{"formula": "a-InGaZnO₄ (cooling rate 3 K/ps)", "case": "O atom (bonded to 1 In and 3 Zn at 2.00 to 2.18 Å), defect-free, quenched sample 5", "xc": "r2SCAN with semicore states", "remark": "such values missed their lab check; a learned potential made the glass", "¹⁷O quadrupolar coupling constant C_Q [MHz]": 2.56}
{"formula": "the reaction SiHCl2* → SiCl2* + H* on Co/Si-terminated CoSi2(110)", "xc": "harmonic transition-state theory on rev-vdW-DF2", "remark": "this method missed its lab check on barriers", "log₁₀ of the forward rate constant kf (s⁻¹) at 200 °C": 13.0, "log₁₀ of the forward rate constant kf (s⁻¹) at 300 °C": 13.0, "log₁₀ of the forward rate constant kf (s⁻¹) at 400 °C": 13.1, "log10 of the backward rate constant in site⁻¹ s⁻¹ at 300 °C and unit coverages": 12.7}